Compound  Case  Functional  Remark  Out-of-plane electric field in the film (magnitude) [MV/cm]
zero-bias (short-circuit) capacitor with Rh(110) contacts on both faces of a P42/nmc ZrO$_2$(100) layer  8 cation planes, film clamped to the polar phase's lattice, pseudocubic indices, fourfold axis in-plane along the polar phase's long axis, fcc Rh strained to the film, abrupt single-domain model  r2SCAN+rVV10  not checked against measurements  0.0